Computed values

* regular Al–O bond near the Al$_2$O$_3$/In$_{0.5}$Ga$_{0.5}$As(110) interface, 1.8 Å into the amorphous Al2O3 from interface 1, the upper (110) face of In0.5Ga0.5As against Al2O3, total charge 0, reaction: Al-O + H2 → Al-H + H-O: RPBE (remark: one path at one site in one model; may include a change elsewhere in the stack; no saddle lies above both ends; not checked against measurements) apparent activation energy relative to the separated neutral site and gas-phase H$_2$ 1.62 eV
* V_O near the a-HfO$_2$/a-SiO$_2$ interface, model 2, 1.8 Å into the amorphous HfO2 from interface 1, total charge 0, reaction: among the atoms of the O vacancy + H2, a step that breaks Hf-O, Hf-O, Hf-H, Hf-H, Hf-O and Hf-O and forms Hf-H, Hf-H, Hf-O and Hf-H: r2SCAN+rVV10 (remark: one path at one site in one model; a more direct path may be much lower; not checked against measurements) apparent activation energy relative to the separated neutral site and gas-phase H$_2$ -0.64 eV
* interface-adjacent O vacancy for o-Hf$_{0.5}$Zr$_{0.5}$O$_2$(100) on a-Al$_2$O$_3$, 5.9 Å into the orthorhombic Hf0.5Zr0.5O2 from interface 1, total charge 0, reaction: among the atoms of the O vacancy + H2, a step that breaks Zr-H and Hf-H and forms Hf-H: RPBE (remark: one path at one site in one model; a more direct path may be much lower; a doubtful saddle; no saddle lies above both ends; not checked against measurements) apparent activation energy relative to the separated neutral site and gas-phase H$_2$ 0.17 eV